First-principles data

[harmonic transition-state theory on RPBE//rev-vdW-DF2] surface step cyclo[CH(SiCl3)CHCHCHCH]* → cyclo[CH(SiCl2)CHCHCHCH]* + Cl* on the Si-terminated C54-TiSi2(111) surface: log10 of the backward rate constant in s⁻¹ (300 °C, per site at unit coverages) = 3.8, log10 of the reaction probability per collision from the gas (300 °C) = -16.9